First-principles data

Within r2SCAN, Cd2P3Cl in C2/c is found to have a nearest neighbours (P–P) of 2.19 Å, a nearest neighbours (Cd–P) of 2.54 Å and a nearest neighbours (Cd–Cl) of 2.72 Å.
Within r²SCAN+U, SrCo2F6 in P-31m is found to have a nearest neighbours (Co–F) of 2.05 Å and a nearest neighbours (Sr–F) of 2.43 Å.
BaVO2(PO4) in P2_1/c was studied in r2SCAN, where its nearest neighbours (P–O) equals 1.51 Å, its nearest neighbours (V–O) equals 1.62 Å and its nearest neighbours (Ba–O) equals 2.63 Å.
Within r2SCAN, SrHfF6 in P21/c is found to have a nearest neighbours (Hf–F) of 1.98 Å and a nearest neighbours (Sr–F) of 2.39 Å.